1. ZnCd3Se4 (P3m1, trigonal), shear strain of +3% between the [11-20] and [1-100] directions: Stillinger-Weber (force field) energy relative to the unstrained cell 2.450 meV/atom, shear stress 0.984 GPa